First-principles data

Formula; Theory; Remark; Reaction energy with each species adsorbed separately [eV]
the reaction HI* → H* + I* on Mo(110); rev-vdW-DF2; not checked against measurements; -2.44